DFT results

Within r²SCAN, an additional N atom in a-Ru$_{37}$Ta$_{37}$N$_{26}$ (mean over configurations, highest saddle point along the easiest infinite (percolating) pathway) (remark: a learned potential made the glass) is found to have a r$_{min}$ from N to the host of 1.94 angstrom and a number of nearest neighbours of N of 4.3.